Simulation summary

slab model of the orthorhombic Pca21 HfO₂ (010) surface (free-standing, 2 cation layers), polar axis c, bare by r²SCAN+rVV10 (remark: the same calculation in HSE06 missed its lab check; the k-mesh can miss a band edge) => ionisation energy from the bulk band edge (mean of both faces) 7.50 eV